DFT results

formula, space group, functional, result
K2CrU2Se6, C2/m, r2SCAN+rVV10, ⟨q_Bader⟩(K) 0.81 e; ⟨q_Bader⟩(Cr) 1.27 e; ⟨q_Bader⟩(U) 1.92 e; ⟨q_Bader⟩(Se) -1.12 e
C10H8I3InO2, P-1, r2SCAN+rVV10, ⟨q_Bader⟩(In) 1.22 e; ⟨q_Bader⟩(H) 0.10 e; ⟨q_Bader⟩(C) 0.18 e; ⟨q_Bader⟩(O) -1.17 e; ⟨q_Bader⟩(I) -0.50 e
InMoSbO6, P42nm, r2SCAN meta-GGA, ⟨q_Bader⟩(In) 2.04 e; ⟨q_Bader⟩(Mo) 2.37 e; ⟨q_Bader⟩(Sb) 3.04 e; ⟨q_Bader⟩(O) -1.24 e
Mg(BC4N4)2·6H2O, P-1, r2SCAN+rVV10, ⟨q_Bader⟩(Mg) 1.78 e; ⟨q_Bader⟩(B) 2.13 e; ⟨q_Bader⟩(C) 0.60 e; ⟨q_Bader⟩(O) -1.29 e; ⟨q_Bader⟩(N) -1.34 e; ⟨q_Bader⟩(H) 0.63 e
Sr5Ti2N6, C2/c, r2SCAN meta-GGA, ⟨q_Bader⟩(Sr) 1.46 e; ⟨q_Bader⟩(Ti) 1.87 e; ⟨q_Bader⟩(N) -1.84 e
Ti4TaIr, C2/m, r2SCAN meta-GGA, ⟨q_Bader⟩(Ti) 0.92 e; ⟨q_Bader⟩(Ta) -0.88 e; ⟨q_Bader⟩(Ir) -2.81 e
ZrPTe, Immm, r2SCAN meta-GGA, ⟨q_Bader⟩(Zr) 1.73 e; ⟨q_Bader⟩(P) -0.93 e; ⟨q_Bader⟩(Te) -0.80 e
Pd3AgGa2, P4/mmm, r2SCAN meta-GGA, ⟨q_Bader⟩(Pd) -0.45 e; ⟨q_Bader⟩(Ag) 0.07 e; ⟨q_Bader⟩(Ga) 0.64 e
NdNiB5O10, P21/c, r2SCAN+U, ⟨q_Bader⟩(Nd) 2.32 e; ⟨q_Bader⟩(Ni) 1.40 e; ⟨q_Bader⟩(B) 2.43 e; ⟨q_Bader⟩(O) -1.59 e
SnS2 (stannic sulfide), P63/mmc, r2SCAN+rVV10, ⟨q_Bader⟩(Sn) 1.70 e; ⟨q_Bader⟩(S) -0.85 e
SrPtN, P42/mmc, r2SCAN meta-GGA, ⟨q_Bader⟩(Sr) 1.48 e; ⟨q_Bader⟩(Pt) -0.19 e; ⟨q_Bader⟩(N) -1.29 e
BaCu2S3, Immm, r2SCAN meta-GGA, ⟨q_Bader⟩(Ba) 1.51 e; ⟨q_Bader⟩(Cu) 0.64 e; ⟨q_Bader⟩(S) -0.93 e